Computed values

Within r²SCAN+rVV10, a 6-layer stack of BN in Ab Bc Ca Ab Bc Ca stacking (stacking notation starts at the bottom, capitals mark anions) (remark: not checked against measurements) is found to have a mean on-site electrostatic potential of layer 2 with respect to that of layer 1 (layers labeled from the bottom) of 143.3 mV, an areal density of electrons transferred upward from layer 1 to layer 2 of -3.27 ×10¹² cm⁻², a mean on-site electrostatic potential of layer 3 with respect to that of layer 2 (layers labeled from the bottom) of 126.5 mV, an areal density of electrons transferred upward from layer 2 to layer 3 of -3.22 ×10¹² cm⁻², a mean on-site electrostatic potential of layer 4 with respect to that of layer 3 (layers labeled from the bottom) of 125.0 mV and an areal density of electrons transferred upward from layer 3 to layer 4 of -3.23 ×10¹² cm⁻².